Within HISS, cubic Hf3InN in #221 is found to have a calculated energy band gap of 0.0 eV.
tetragonal TiPd2Cu in #139 (using the HfPd2Cu cell parameters) was studied in HISS+SOC, where its calculated energy band gap equals 0.0 eV.